At the HSE06 level, Lu on Hf's site in monoclinic HfO2 (P21/c) (charge +1, spin 1, about C1 symmetry, nucleus: Hf with 7 O at 2.05 to 2.19 Å, 3.84 Å from the atom with the most spin) (remark: a lower, rearranged state exists) shows a ∫(ρ↑ − ρ↓) dV over the atom's Voronoi cell of -0.018 electrons, a s contribution to the site's PAW-sphere spin magnetisation of -0.001 electrons, a p-projected spin magnetization within the atom's PAW sphere of -0.001 electrons and a d-orbital spin population in the atom's PAW sphere of -0.019 electrons.